[PBEsol] AlAs2Ga (space group Pm): lattice parameter a = 9.577 angstrom, lattice parameter b = 4.015 angstrom, c-axis lattice parameter = 9.578 angstrom, density = 4.452 g/cc, mean nearest-neighbor separation = 2.458 angstrom, angle β between the conventional lattice vectors a and c = 92.87 deg